{"formula": "nitrided SiO₂ on the (0001) and (000-1) faces of 4H-SiC", "case": "Si atom (bonded to 3 C at 1.97 to 2.01 Å; 3.0 Å from the defect's centre; 0.5 Å into the 4H-SiC from the interface at the Si face (0001) of 4H-SiC) at an O vacancy with added H (charge -1; 1.6 Å into the amorphous SiO2 from the interface at the Si face (0001) of 4H-SiC) in a stack", "xc": "HSE06 ΔSCF", "remark": "atoms' shifts narrowly missed their lab check; one small model of the interface; a lower structure may be missing; the frozen core made Si's shifts 12% too large in test molecules", "ΔBE (Si 2p, same atom, with defect minus without) [eV]": -2.63}
{"formula": "HfO₂/SiO₂/Si(001)", "case": "Si atom (bonded to 3 O at 1.61 to 1.62 Å and 1 Si at 2.31 Å; bonded to the added O; 0.2 Å into the Si from the Si/SiO2 interface at the channel's upper face) at interstitial O (charge 0; 0.8 Å into the Si from the Si/SiO2 interface at the channel's upper face) in a stack", "xc": "r2SCAN ΔSCF on HSE06 geometries", "remark": "atoms' shifts narrowly missed their lab check; one small model of the interface; the frozen core made Si's shifts 12% too large in test molecules", "Si 2p CLS vs. the average BE inside defect-free Si [eV]": 2.32}